First-principles data

| formula | system | functional | remark | transition-state energy relative to the separately adsorbed reactants [eV] |
|---|---|---|---|---|
| AlF* + H* → Al* + HF* on the Mo(110) surface | - | RPBE//rev-vdW-DF2 | the top lies below the separated reactants or products | 2.35 |
| reaction Ti(CH3CH(CH2)CH3)(N(CH3)2)2Cl* + H* → Ti(N(CH3)2)2Cl* + CH3CH(CH3)CH3* on Al-terminated Al3Ti(110) | - | optB88-vdW//rev-vdW-DF2 | the same calculation in rev-vdW-DF2 missed its lab check | 0.39 |
| the reaction RuF* + H* → Ru* + HF* on Ru(0001) | - | RPBE//rev-vdW-DF2 | the saddle is only one stage's, and another may be higher; DFT didn't follow the whole path | 1.63 |
| reaction Rh(EtCp)(chd)* + O* → Rh(cyclo[C(CHCH3)CHCHCHCH])(chd)* + OH* on Rh(211) | chd: 1,3-cyclohexadiene | r2SCAN+rVV10//rev-vdW-DF2 | the same calculation in rev-vdW-DF2 missed its lab check; the slab's lower magnetic state isn't used | 2.72 |
| H2O* + F* -> HF* + OH* on Co (0001) | - | rev-vdW-DF2 | this method missed its lab check; the top lies below the separated reactants or products | 0.18 |
| reaction Ir(cod)(Cp)* + O* → Ir(Cp)* + cyclo[CH(O)CH2CH2CHCHCH2CH2CH]* on Ir(211) | cod: 1,5-cyclooctadiene | optB88-vdW//rev-vdW-DF2 | the same calculation in rev-vdW-DF2 missed its lab check; a much lower path may exist; only an estimate, as no saddle converged | 5.14 |
| reaction NH3* + Br* → NH2* + HBr* on Si-terminated tetragonal MoSi2(112) | - | RPBE//rev-vdW-DF2 | a lower minimum lies just before the saddle | 1.24 |
| CH3CH(CH2)NC* + O* -> CH3C(CH2)NC* + OH* on Ni (111) | - | rev-vdW-DF2 | this method missed its lab check | 0.93 |
| the reaction cyclo[CCHCH2CHCHCHCHCH]* + O* → cyclo[CCCH2CHCHCHCHCH]* + OH* on Cu(111) | - | RPBE//rev-vdW-DF2 | - | 0.75 |